Relaxed structures from a DFT study of the reaction AsH3(g) + CH3* → AsH2* + CH4(g) (exchange with a surface group; the molecule's H atom bonds to the surface group's C atom, and the rest of the molecule stays on the surface) at a surface Ga atom at the trench's edge on otherwise clean GaAs(001)-β2(2×4)

They can include metastable forms and reference structures, such as a clean host or a free molecule. Learned potentials proposed many of the starting structures, and made any amorphous part.

A slab (As57CGa44H31), relaxed in r2SCAN+rVV10 with the first 56 atoms held:
133
Lattice="15.9741 0 0 0 15.9741 0 0 0 25" pbc="T T F"
H 0.833 0 6
H 3.16 0 6
H 7.154 0 6
H 8.82 0 6
H 11.147 0 6
H 15.141 0 6
H 3.16 3.994 6
H 4.827 3.994 6
H 7.154 3.994 6
H 11.147 3.994 6
H 12.814 3.994 6
H 15.141 3.994 6
H 0.833 7.987 6
H 3.16 7.987 6
H 7.154 7.987 6
H 8.82 7.987 6
H 11.147 7.987 6
H 15.141 7.987 6
H 3.16 11.981 6
H 4.827 11.981 6
H 7.154 11.981 6
H 11.147 11.981 6
H 12.814 11.981 6
H 15.141 11.981 6
As 1.997 0 6.994
As 5.99 0 6.994
As 9.984 0 6.994
As 13.977 0 6.994
As 1.997 3.994 6.994
As 5.99 3.994 6.994
As 9.984 3.994 6.994
As 13.977 3.994 6.994
As 1.997 7.987 6.994
As 5.99 7.987 6.994
As 9.984 7.987 6.994
As 13.977 7.987 6.994
As 1.997 11.981 6.994
As 5.99 11.981 6.994
As 9.984 11.981 6.994
As 13.977 11.981 6.994
Ga 1.997 1.997 8.406
Ga 5.99 1.997 8.406
Ga 9.984 1.997 8.406
Ga 13.977 1.997 8.406
Ga 1.997 5.99 8.406
Ga 5.99 5.99 8.406
Ga 9.984 5.99 8.406
Ga 13.977 5.99 8.406
Ga 1.997 9.984 8.406
Ga 5.99 9.984 8.406
Ga 9.984 9.984 8.406
Ga 13.977 9.984 8.406
Ga 1.997 13.977 8.406
Ga 5.99 13.977 8.406
Ga 9.984 13.977 8.406
Ga 13.977 13.977 8.406
As 4.012 2.002 9.807
As 11.973 1.968 9.757
As 0.046 2.079 9.759
As 8.002 2.086 9.808
As 8.003 5.917 9.808
As 4.013 5.976 9.809
As 4.012 9.999 9.807
As 8.008 10.036 9.819
As 11.972 9.953 9.762
As 0.048 10.061 9.756
As 8.003 13.887 9.808
As 4.015 13.966 9.811
As 12.048 5.994 9.912
As 15.953 5.953 9.9
As 12.048 13.984 9.899
As 15.959 13.951 9.893
Ga 8.055 0 11.061
Ga 4.073 7.989 11.144
Ga 8.1 7.965 11.121
Ga 4.077 -0.001 11.16
Ga 12.331 0.078 11.224
Ga 15.782 0.112 11.166
Ga 15.78 8.094 11.161
Ga 12.154 3.879 11.29
Ga 4.09 3.985 11.28
Ga 12.274 8.073 11.255
Ga 12.178 11.889 11.265
Ga 15.945 11.919 11.325
Ga 4.108 11.981 11.289
Ga 8.055 11.96 11.345
Ga 15.9 3.921 11.35
Ga 8.07 4.011 11.351
As 1.943 8.002 12.445
As 10.15 15.972 12.407
As 1.949 0.014 12.454
As 10.147 7.946 12.485
As 6.08 7.998 12.456
As 6.09 15.971 12.464
As 14.071 0.739 12.817
As 14.021 3.277 12.812
As 2.079 3.982 12.758
As 6.057 3.97 12.826
As 10.068 3.998 12.763
As 14.068 8.745 12.804
As 14.055 11.284 12.766
As 2.093 11.983 12.76
As 6.066 11.975 12.848
As 10.077 11.968 12.763
Ga 2.685 1.85 13.826
Ga 9.499 1.855 13.785
Ga 2.626 6.134 13.797
Ga 2.661 9.842 13.818
Ga 2.676 14.132 13.803
Ga 9.485 14.118 13.781
Ga 9.71 9.823 13.948
Ga 5.926 6.164 14.029
Ga 6.088 1.782 14.11
Ga 10.178 6.102 14.113
Ga 6.052 9.78 14.106
Ga 6.085 14.176 14.099
H 12.616 6.336 14.852
As 8.031 6.818 15.203
H 13.005 10.735 15.224
C 11.702 6.015 15.356
As 4.14 1.246 15.614
As 8.055 1.249 15.593
As 4.074 6.726 15.601
As 4.1 9.238 15.61
As 7.994 9.272 15.596
As 11.734 10.02 15.598
As 4.132 14.712 15.599
As 8.047 14.712 15.592
H 11.836 4.987 15.695
H 11.53 6.649 16.226
H 12.3 8.853 16.354
H 7.981 6.36 16.643
H 11.323 10.856 16.781

A slab (As57CGa44H31), relaxed in r2SCAN+rVV10 with the first 56 atoms held:
133
Lattice="15.9741 0 0 0 15.9741 0 0 0 25" pbc="T T F"
H 0.833 0 6
H 3.16 0 6
H 7.154 0 6
H 8.82 0 6
H 11.147 0 6
H 15.141 0 6
H 3.16 3.994 6
H 4.827 3.994 6
H 7.154 3.994 6
H 11.147 3.994 6
H 12.814 3.994 6
H 15.141 3.994 6
H 0.833 7.987 6
H 3.16 7.987 6
H 7.154 7.987 6
H 8.82 7.987 6
H 11.147 7.987 6
H 15.141 7.987 6
H 3.16 11.981 6
H 4.827 11.981 6
H 7.154 11.981 6
H 11.147 11.981 6
H 12.814 11.981 6
H 15.141 11.981 6
As 1.997 0 6.994
As 5.99 0 6.994
As 9.984 0 6.994
As 13.977 0 6.994
As 1.997 3.994 6.994
As 5.99 3.994 6.994
As 9.984 3.994 6.994
As 13.977 3.994 6.994
As 1.997 7.987 6.994
As 5.99 7.987 6.994
As 9.984 7.987 6.994
As 13.977 7.987 6.994
As 1.997 11.981 6.994
As 5.99 11.981 6.994
As 9.984 11.981 6.994
As 13.977 11.981 6.994
Ga 1.997 1.997 8.406
Ga 5.99 1.997 8.406
Ga 9.984 1.997 8.406
Ga 13.977 1.997 8.406
Ga 1.997 5.99 8.406
Ga 5.99 5.99 8.406
Ga 9.984 5.99 8.406
Ga 13.977 5.99 8.406
Ga 1.997 9.984 8.406
Ga 5.99 9.984 8.406
Ga 9.984 9.984 8.406
Ga 13.977 9.984 8.406
Ga 1.997 13.977 8.406
Ga 5.99 13.977 8.406
Ga 9.984 13.977 8.406
Ga 13.977 13.977 8.406
As 4.012 2.003 9.808
As 11.973 1.966 9.761
As 0.047 2.073 9.758
As 8.003 2.088 9.81
As 8.002 5.9 9.805
As 4.014 5.977 9.81
As 4.013 9.999 9.806
As 8.007 10.043 9.815
As 11.974 9.954 9.756
As 0.047 10.064 9.759
As 8.004 13.904 9.81
As 4.015 13.969 9.81
As 12.048 5.994 9.909
As 15.956 5.956 9.895
As 15.955 13.939 9.899
As 12.049 13.978 9.9
Ga 8.064 0.014 11.079
Ga 4.07 7.99 11.146
Ga 8.09 7.957 11.091
Ga 4.081 -0.001 11.162
Ga 12.31 0.069 11.229
Ga 15.791 0.103 11.163
Ga 12.296 8.076 11.242
Ga 15.77 8.094 11.159
Ga 12.139 3.884 11.294
Ga 15.918 3.923 11.337
Ga 4.098 3.987 11.284
Ga 12.205 11.879 11.263
Ga 15.915 11.908 11.349
Ga 4.099 11.983 11.285
Ga 8.055 11.974 11.337
Ga 8.077 4.003 11.364
As 10.144 0.005 12.423
As 1.942 8.004 12.446
As 6.085 7.997 12.45
As 1.951 0.011 12.455
As 6.09 0.002 12.469
As 10.15 7.942 12.451
As 14.07 0.743 12.803
As 14.033 3.282 12.786
As 2.084 3.983 12.76
As 6.061 3.967 12.832
As 10.065 3.999 12.768
As 14.069 8.724 12.815
As 14.033 11.262 12.813
As 2.088 11.982 12.76
As 6.065 11.987 12.839
As 10.09 11.983 12.766
Ga 2.679 1.849 13.828
Ga 2.636 6.138 13.795
Ga 2.67 9.844 13.815
Ga 9.511 9.838 13.777
Ga 2.673 14.128 13.806
Ga 9.465 14.126 13.795
Ga 9.697 1.856 13.923
Ga 5.943 6.164 14.027
Ga 6.083 1.779 14.123
Ga 10.2 6.11 14.094
Ga 6.054 9.792 14.085
Ga 6.08 14.184 14.105
H 12.629 5.741 14.778
As 8.056 6.825 15.194
C 11.742 6.085 15.315
H 13.141 2.281 15.514
As 4.123 1.248 15.618
As 8.025 1.265 15.594
As 11.731 1.768 15.62
As 4.092 6.729 15.597
As 4.124 9.239 15.605
As 8.034 9.281 15.582
As 4.123 14.713 15.603
As 8.035 14.728 15.61
H 11.935 7.083 15.711
H 11.55 5.407 16.149
H 12.012 0.415 16.212
H 8.008 6.387 16.64
H 11.335 2.451 16.903

A slab (As57CGa44H31), relaxed in r2SCAN+rVV10 with the first 56 atoms held:
133
Lattice="15.9741 0 0 0 15.9741 0 0 0 25" pbc="T T F"
H 0.833 0 6
H 3.16 0 6
H 7.154 0 6
H 8.82 0 6
H 11.147 0 6
H 15.141 0 6
H 3.16 3.994 6
H 4.827 3.994 6
H 7.154 3.994 6
H 11.147 3.994 6
H 12.814 3.994 6
H 15.141 3.994 6
H 0.833 7.987 6
H 3.16 7.987 6
H 7.154 7.987 6
H 8.82 7.987 6
H 11.147 7.987 6
H 15.141 7.987 6
H 3.16 11.981 6
H 4.827 11.981 6
H 7.154 11.981 6
H 11.147 11.981 6
H 12.814 11.981 6
H 15.141 11.981 6
As 1.997 0 6.994
As 5.99 0 6.994
As 9.984 0 6.994
As 13.977 0 6.994
As 1.997 3.994 6.994
As 5.99 3.994 6.994
As 9.984 3.994 6.994
As 13.977 3.994 6.994
As 1.997 7.987 6.994
As 5.99 7.987 6.994
As 9.984 7.987 6.994
As 13.977 7.987 6.994
As 1.997 11.981 6.994
As 5.99 11.981 6.994
As 9.984 11.981 6.994
As 13.977 11.981 6.994
Ga 1.997 1.997 8.406
Ga 5.99 1.997 8.406
Ga 9.984 1.997 8.406
Ga 13.977 1.997 8.406
Ga 1.997 5.99 8.406
Ga 5.99 5.99 8.406
Ga 9.984 5.99 8.406
Ga 13.977 5.99 8.406
Ga 1.997 9.984 8.406
Ga 5.99 9.984 8.406
Ga 9.984 9.984 8.406
Ga 13.977 9.984 8.406
Ga 1.997 13.977 8.406
Ga 5.99 13.977 8.406
Ga 9.984 13.977 8.406
Ga 13.977 13.977 8.406
As 4.012 2.004 9.807
As 11.974 1.965 9.758
As 0.047 2.074 9.759
As 8.004 2.09 9.81
As 8.004 5.911 9.806
As 4.014 5.979 9.81
As 4.012 10 9.806
As 8.006 10.043 9.814
As 11.973 9.95 9.759
As 0.048 10.065 9.758
As 8.002 13.895 9.806
As 4.015 13.969 9.811
As 15.956 5.948 9.895
As 12.047 5.989 9.911
As 15.956 13.941 9.899
As 12.049 13.978 9.902
Ga 8.057 0.006 11.065
Ga 4.071 7.991 11.147
Ga 8.09 7.966 11.102
Ga 15.778 8.088 11.147
Ga 4.077 0.001 11.161
Ga 12.333 0.074 11.225
Ga 15.781 0.106 11.164
Ga 12.288 8.07 11.247
Ga 12.158 3.876 11.292
Ga 15.903 3.918 11.348
Ga 4.092 3.988 11.282
Ga 12.196 11.878 11.265
Ga 15.921 11.91 11.349
Ga 4.1 11.984 11.288
Ga 8.052 11.97 11.338
Ga 8.078 4.012 11.359
As 10.151 0 12.412
As 1.942 8.003 12.444
As 1.949 0.014 12.454
As 6.091 0.002 12.465
As 10.144 7.949 12.46
As 6.082 8.001 12.453
As 14.073 0.734 12.818
As 14.026 3.272 12.812
As 2.082 3.983 12.759
As 6.061 3.975 12.828
As 10.077 4.006 12.775
As 14.079 8.713 12.801
As 14.034 11.252 12.806
As 2.089 11.983 12.763
As 6.064 11.984 12.841
As 10.08 11.982 12.755
Ga 2.686 1.851 13.825
Ga 9.503 1.86 13.791
Ga 2.633 6.138 13.795
Ga 2.665 9.843 13.817
Ga 9.589 9.844 13.85
Ga 2.675 14.132 13.805
Ga 9.477 14.125 13.791
Ga 5.937 6.169 14.031
Ga 6.087 1.787 14.112
Ga 10.191 6.124 14.111
Ga 6.055 9.79 14.096
Ga 6.084 14.182 14.101
H 12.659 6.023 14.738
H 11.649 9.597 14.714
As 8.045 6.831 15.204
C 11.739 6.109 15.319
As 4.14 1.249 15.615
As 8.054 1.256 15.596
As 4.085 6.73 15.6
As 4.114 9.24 15.607
As 8.016 9.286 15.594
As 4.133 14.715 15.601
As 8.041 14.72 15.602
H 11.551 11.484 15.84
H 11.776 7.027 15.906
H 11.675 5.258 15.999
As 12.279 10.161 15.999
H 7.999 6.386 16.648
H 11.142 9.602 16.846

A slab (As57Ga44H27), relaxed in r2SCAN+rVV10 with the first 56 atoms held:
128
Lattice="15.9741 0 0 0 15.9741 0 0 0 25" pbc="T T F"
H 0.833 0 6
H 3.16 0 6
H 7.154 0 6
H 8.82 0 6
H 11.147 0 6
H 15.141 0 6
H 3.16 3.994 6
H 4.827 3.994 6
H 7.154 3.994 6
H 11.147 3.994 6
H 12.814 3.994 6
H 15.141 3.994 6
H 0.833 7.987 6
H 3.16 7.987 6
H 7.154 7.987 6
H 8.82 7.987 6
H 11.147 7.987 6
H 15.141 7.987 6
H 3.16 11.981 6
H 4.827 11.981 6
H 7.154 11.981 6
H 11.147 11.981 6
H 12.814 11.981 6
H 15.141 11.981 6
As 1.997 0 6.994
As 5.99 0 6.994
As 9.984 0 6.994
As 13.977 0 6.994
As 1.997 3.994 6.994
As 5.99 3.994 6.994
As 9.984 3.994 6.994
As 13.977 3.994 6.994
As 1.997 7.987 6.994
As 5.99 7.987 6.994
As 9.984 7.987 6.994
As 13.977 7.987 6.994
As 1.997 11.981 6.994
As 5.99 11.981 6.994
As 9.984 11.981 6.994
As 13.977 11.981 6.994
Ga 1.997 1.997 8.406
Ga 5.99 1.997 8.406
Ga 9.984 1.997 8.406
Ga 13.977 1.997 8.406
Ga 1.997 5.99 8.406
Ga 5.99 5.99 8.406
Ga 9.984 5.99 8.406
Ga 13.977 5.99 8.406
Ga 1.997 9.984 8.406
Ga 5.99 9.984 8.406
Ga 9.984 9.984 8.406
Ga 13.977 9.984 8.406
Ga 1.997 13.977 8.406
Ga 5.99 13.977 8.406
Ga 9.984 13.977 8.406
Ga 13.977 13.977 8.406
As 4.013 1.996 9.807
As 11.974 1.956 9.756
As 0.047 2.072 9.758
As 8.005 2.073 9.811
As 8.007 5.929 9.816
As 4.014 5.975 9.809
As 4.012 9.998 9.806
As 11.972 9.963 9.766
As 0.047 10.064 9.752
As 8.004 10.065 9.813
As 8.004 13.876 9.814
As 4.014 13.963 9.809
As 12.046 6.002 9.906
As 15.955 5.953 9.895
As 15.957 13.942 9.891
As 12.045 13.973 9.905
Ga 4.064 7.988 11.144
Ga 8.077 8.001 11.107
Ga 8.056 15.959 11.07
Ga 12.332 0.068 11.226
Ga 15.784 0.102 11.16
Ga 12.23 3.888 11.241
Ga 12.299 8.07 11.246
Ga 15.764 8.096 11.152
Ga 4.076 15.966 11.161
Ga 15.918 3.919 11.341
Ga 4.085 3.981 11.273
Ga 8.051 4.006 11.338
Ga 12.149 11.886 11.312
Ga 15.912 11.913 11.333
Ga 4.104 11.979 11.294
Ga 8.078 11.96 11.385
As 1.933 8.008 12.432
As 10.149 15.971 12.419
As 1.948 0.005 12.452
As 6.07 8 12.463
As 10.146 8.108 12.466
As 6.088 15.96 12.468
As 14.076 0.734 12.814
As 14.038 3.272 12.806
As 10.111 3.929 12.751
As 2.082 3.977 12.756
As 6.052 3.956 12.83
As 14.072 8.732 12.812
As 14.042 11.273 12.798
As 10.071 11.92 12.817
As 2.081 11.98 12.751
As 6.059 11.967 12.848
Ga 9.695 6.121 13.684
Ga 2.678 1.84 13.825
Ga 9.46 1.809 13.834
Ga 2.598 6.141 13.789
Ga 2.641 9.845 13.819
Ga 2.67 14.119 13.804
Ga 9.507 14.087 13.781
Ga 5.855 6.151 14.014
Ga 6.073 1.762 14.119
Ga 6.054 9.781 14.123
Ga 6.082 14.16 14.103
Ga 9.967 9.835 14.252
As 7.95 6.864 15.233
H 12.71 10.605 15.172
As 4.126 1.238 15.62
As 8.02 1.221 15.633
As 4.034 6.73 15.607
As 4.078 9.239 15.608
As 7.965 9.29 15.624
As 4.126 14.704 15.599
As 8.048 14.685 15.588
As 11.791 9.609 15.855
H 8.129 6.252 16.599
H 11.152 10.693 16.712

A slab (As57Ga44H27), relaxed in r2SCAN+rVV10 with the first 56 atoms held:
128
Lattice="15.9741 0 0 0 15.9741 0 0 0 25" pbc="T T F"
H 0.833 0 6
H 3.16 0 6
H 7.154 0 6
H 8.82 0 6
H 11.147 0 6
H 15.141 0 6
H 3.16 3.994 6
H 4.827 3.994 6
H 7.154 3.994 6
H 11.147 3.994 6
H 12.814 3.994 6
H 15.141 3.994 6
H 0.833 7.987 6
H 3.16 7.987 6
H 7.154 7.987 6
H 8.82 7.987 6
H 11.147 7.987 6
H 15.141 7.987 6
H 3.16 11.981 6
H 4.827 11.981 6
H 7.154 11.981 6
H 11.147 11.981 6
H 12.814 11.981 6
H 15.141 11.981 6
As 1.997 0 6.994
As 5.99 0 6.994
As 9.984 0 6.994
As 13.977 0 6.994
As 1.997 3.994 6.994
As 5.99 3.994 6.994
As 9.984 3.994 6.994
As 13.977 3.994 6.994
As 1.997 7.987 6.994
As 5.99 7.987 6.994
As 9.984 7.987 6.994
As 13.977 7.987 6.994
As 1.997 11.981 6.994
As 5.99 11.981 6.994
As 9.984 11.981 6.994
As 13.977 11.981 6.994
Ga 1.997 1.997 8.406
Ga 5.99 1.997 8.406
Ga 9.984 1.997 8.406
Ga 13.977 1.997 8.406
Ga 1.997 5.99 8.406
Ga 5.99 5.99 8.406
Ga 9.984 5.99 8.406
Ga 13.977 5.99 8.406
Ga 1.997 9.984 8.406
Ga 5.99 9.984 8.406
Ga 9.984 9.984 8.406
Ga 13.977 9.984 8.406
Ga 1.997 13.977 8.406
Ga 5.99 13.977 8.406
Ga 9.984 13.977 8.406
Ga 13.977 13.977 8.406
As 4.014 2.006 9.806
As 11.974 1.962 9.758
As 0.047 2.078 9.76
As 8.005 2.087 9.808
As 8.002 5.905 9.802
As 4.014 5.979 9.809
As 4.013 10 9.805
As 8.006 10.046 9.811
As 11.974 9.952 9.756
As 0.048 10.06 9.76
As 8.004 13.895 9.806
As 4.014 13.968 9.811
As 12.047 5.989 9.913
As 15.954 5.952 9.898
As 15.957 13.941 9.896
As 12.049 13.979 9.901
Ga 8.06 0.005 11.067
Ga 4.065 7.992 11.146
Ga 8.079 7.963 11.086
Ga 4.077 0.001 11.158
Ga 12.334 0.071 11.224
Ga 15.78 0.106 11.16
Ga 12.3 8.074 11.242
Ga 15.768 8.09 11.164
Ga 12.167 3.872 11.292
Ga 4.091 3.989 11.283
Ga 12.211 11.878 11.261
Ga 15.914 11.909 11.345
Ga 4.099 11.983 11.289
Ga 8.054 11.972 11.341
Ga 15.9 3.921 11.352
Ga 8.07 4.007 11.357
As 1.941 8.006 12.449
As 6.08 7.997 12.449
As 10.142 7.952 12.435
As 10.151 15.97 12.415
As 1.949 0.014 12.451
As 6.09 0.002 12.461
As 14.075 0.726 12.817
As 14.026 3.268 12.821
As 2.082 3.988 12.761
As 6.06 3.972 12.829
As 10.074 3.991 12.764
As 14.066 8.725 12.82
As 14.036 11.266 12.813
As 2.088 11.984 12.76
As 6.066 11.986 12.839
As 10.092 11.983 12.765
Ga 2.684 1.851 13.824
Ga 9.496 1.852 13.796
Ga 2.635 6.141 13.802
Ga 2.673 9.847 13.817
Ga 9.514 9.839 13.781
Ga 2.671 14.134 13.805
Ga 9.469 14.126 13.798
Ga 5.942 6.166 14.031
Ga 6.083 1.783 14.111
Ga 10.189 6.12 14.072
Ga 6.056 9.789 14.086
Ga 6.079 14.185 14.1
As 8.061 6.827 15.196
As 12.238 6.123 15.375
As 4.138 1.246 15.615
As 8.046 1.256 15.603
As 4.096 6.734 15.603
As 4.128 9.245 15.61
As 8.036 9.281 15.586
As 4.13 14.712 15.602
As 8.031 14.719 15.609
H 11.753 7.31 16.198
H 11.627 5.135 16.36
H 8.038 6.381 16.639

A slab (As57Ga44H27), relaxed in r2SCAN+rVV10 with the first 56 atoms held:
128
Lattice="15.9741 0 0 0 15.9741 0 0 0 25" pbc="T T F"
H 0.833 0 6
H 3.16 0 6
H 7.154 0 6
H 8.82 0 6
H 11.147 0 6
H 15.141 0 6
H 3.16 3.994 6
H 4.827 3.994 6
H 7.154 3.994 6
H 11.147 3.994 6
H 12.814 3.994 6
H 15.141 3.994 6
H 0.833 7.987 6
H 3.16 7.987 6
H 7.154 7.987 6
H 8.82 7.987 6
H 11.147 7.987 6
H 15.141 7.987 6
H 3.16 11.981 6
H 4.827 11.981 6
H 7.154 11.981 6
H 11.147 11.981 6
H 12.814 11.981 6
H 15.141 11.981 6
As 1.997 0 6.994
As 5.99 0 6.994
As 9.984 0 6.994
As 13.977 0 6.994
As 1.997 3.994 6.994
As 5.99 3.994 6.994
As 9.984 3.994 6.994
As 13.977 3.994 6.994
As 1.997 7.987 6.994
As 5.99 7.987 6.994
As 9.984 7.987 6.994
As 13.977 7.987 6.994
As 1.997 11.981 6.994
As 5.99 11.981 6.994
As 9.984 11.981 6.994
As 13.977 11.981 6.994
Ga 1.997 1.997 8.406
Ga 5.99 1.997 8.406
Ga 9.984 1.997 8.406
Ga 13.977 1.997 8.406
Ga 1.997 5.99 8.406
Ga 5.99 5.99 8.406
Ga 9.984 5.99 8.406
Ga 13.977 5.99 8.406
Ga 1.997 9.984 8.406
Ga 5.99 9.984 8.406
Ga 9.984 9.984 8.406
Ga 13.977 9.984 8.406
Ga 1.997 13.977 8.406
Ga 5.99 13.977 8.406
Ga 9.984 13.977 8.406
Ga 13.977 13.977 8.406
As 4.013 2.006 9.806
As 11.973 1.962 9.758
As 0.046 2.078 9.759
As 8.005 2.086 9.808
As 8.003 5.905 9.803
As 4.014 5.979 9.809
As 11.974 9.948 9.759
As 4.013 10.001 9.804
As 8.007 10.044 9.812
As 0.048 10.063 9.757
As 8.004 13.895 9.806
As 4.014 13.968 9.81
As 12.047 5.989 9.914
As 15.955 5.953 9.897
As 15.957 13.943 9.896
As 12.049 13.978 9.901
Ga 8.06 0.004 11.068
Ga 4.066 7.992 11.144
Ga 8.085 7.961 11.09
Ga 4.076 0.001 11.158
Ga 12.333 0.071 11.226
Ga 15.78 0.108 11.161
Ga 12.299 8.071 11.248
Ga 15.769 8.093 11.159
Ga 12.164 3.873 11.292
Ga 15.9 3.921 11.349
Ga 4.091 3.989 11.283
Ga 12.211 11.876 11.26
Ga 15.915 11.911 11.344
Ga 4.098 11.984 11.287
Ga 8.054 11.97 11.34
Ga 8.07 4.007 11.358
As 10.144 7.941 12.449
As 1.942 8.007 12.445
As 6.08 7.998 12.448
As 10.151 15.968 12.417
As 1.949 0.015 12.451
As 6.09 0.002 12.461
As 14.075 0.728 12.818
As 14.026 3.27 12.817
As 2.081 3.987 12.76
As 6.059 3.972 12.83
As 10.072 3.989 12.769
As 14.072 8.729 12.817
As 14.038 11.267 12.811
As 2.088 11.985 12.758
As 6.064 11.987 12.838
As 10.092 11.979 12.765
Ga 9.495 1.849 13.799
Ga 2.683 1.851 13.825
Ga 2.632 6.142 13.798
Ga 2.67 9.848 13.815
Ga 9.514 9.835 13.783
Ga 2.67 14.135 13.805
Ga 9.467 14.122 13.798
Ga 5.931 6.168 14.028
Ga 6.083 1.782 14.113
Ga 10.166 6.109 14.093
Ga 6.051 9.792 14.084
Ga 6.077 14.185 14.1
H 13.007 6.116 14.465
As 8.04 6.833 15.202
As 4.136 1.246 15.616
As 8.044 1.251 15.606
As 12.039 6.027 15.634
As 4.088 6.735 15.601
As 4.123 9.246 15.608
As 8.029 9.287 15.586
As 4.128 14.712 15.603
As 8.029 14.715 15.609
H 12.013 7.543 15.776
H 8.01 6.387 16.645

A slab (As57Ga44H27), relaxed in r2SCAN+rVV10 with the first 56 atoms held:
128
Lattice="15.9741 0 0 0 15.9741 0 0 0 25" pbc="T T F"
H 0.833 0 6
H 3.16 0 6
H 7.154 0 6
H 8.82 0 6
H 11.147 0 6
H 15.141 0 6
H 3.16 3.994 6
H 4.827 3.994 6
H 7.154 3.994 6
H 11.147 3.994 6
H 12.814 3.994 6
H 15.141 3.994 6
H 0.833 7.987 6
H 3.16 7.987 6
H 7.154 7.987 6
H 8.82 7.987 6
H 11.147 7.987 6
H 15.141 7.987 6
H 3.16 11.981 6
H 4.827 11.981 6
H 7.154 11.981 6
H 11.147 11.981 6
H 12.814 11.981 6
H 15.141 11.981 6
As 1.997 0 6.994
As 5.99 0 6.994
As 9.984 0 6.994
As 13.977 0 6.994
As 1.997 3.994 6.994
As 5.99 3.994 6.994
As 9.984 3.994 6.994
As 13.977 3.994 6.994
As 1.997 7.987 6.994
As 5.99 7.987 6.994
As 9.984 7.987 6.994
As 13.977 7.987 6.994
As 1.997 11.981 6.994
As 5.99 11.981 6.994
As 9.984 11.981 6.994
As 13.977 11.981 6.994
Ga 1.997 1.997 8.406
Ga 5.99 1.997 8.406
Ga 9.984 1.997 8.406
Ga 13.977 1.997 8.406
Ga 1.997 5.99 8.406
Ga 5.99 5.99 8.406
Ga 9.984 5.99 8.406
Ga 13.977 5.99 8.406
Ga 1.997 9.984 8.406
Ga 5.99 9.984 8.406
Ga 9.984 9.984 8.406
Ga 13.977 9.984 8.406
Ga 1.997 13.977 8.406
Ga 5.99 13.977 8.406
Ga 9.984 13.977 8.406
Ga 13.977 13.977 8.406
As 4.013 2.005 9.808
As 11.973 1.964 9.758
As 0.047 2.077 9.76
As 8.003 2.085 9.809
As 8.002 5.904 9.802
As 4.014 5.979 9.811
As 4.013 9.998 9.807
As 8.005 10.048 9.811
As 11.974 9.954 9.756
As 0.047 10.062 9.761
As 8.004 13.895 9.807
As 4.015 13.969 9.812
As 12.047 5.991 9.913
As 15.955 5.952 9.9
As 15.957 13.941 9.896
As 12.047 13.98 9.9
Ga 8.058 0.004 11.07
Ga 8.078 7.963 11.084
Ga 4.077 0.001 11.161
Ga 12.333 0.073 11.225
Ga 15.782 0.105 11.16
Ga 4.066 7.991 11.151
Ga 12.299 8.076 11.242
Ga 15.766 8.092 11.164
Ga 12.168 3.875 11.292
Ga 4.09 3.988 11.283
Ga 12.209 11.881 11.259
Ga 15.915 11.911 11.346
Ga 4.099 11.982 11.288
Ga 8.055 11.971 11.341
Ga 15.9 3.921 11.353
Ga 8.072 4.005 11.357
As 10.14 7.952 12.431
As 10.152 15.969 12.416
As 1.949 0.014 12.453
As 6.09 0.001 12.466
As 1.939 8.003 12.452
As 6.084 7.997 12.453
As 14.076 0.727 12.815
As 14.026 3.265 12.82
As 2.081 3.985 12.762
As 6.061 3.972 12.829
As 10.077 3.992 12.764
As 14.065 8.732 12.821
As 14.033 11.27 12.81
As 2.088 11.983 12.762
As 6.066 11.986 12.841
As 10.093 11.981 12.764
Ga 2.684 1.851 13.826
Ga 9.501 1.853 13.797
Ga 2.637 6.138 13.801
Ga 2.673 9.845 13.817
Ga 9.516 9.838 13.78
Ga 2.674 14.132 13.804
Ga 9.472 14.122 13.799
Ga 5.948 6.166 14.034
Ga 6.086 1.784 14.114
Ga 10.195 6.121 14.07
Ga 6.061 9.79 14.091
Ga 6.082 14.184 14.105
As 8.069 6.826 15.199
As 12.28 6.141 15.317
As 4.138 1.248 15.616
As 8.05 1.255 15.602
As 4.098 6.732 15.602
As 4.13 9.242 15.607
As 8.044 9.281 15.59
As 4.129 14.714 15.602
As 8.035 14.718 15.609
H 11.844 7.366 16.11
H 11.703 5.197 16.363
H 8.047 6.379 16.642
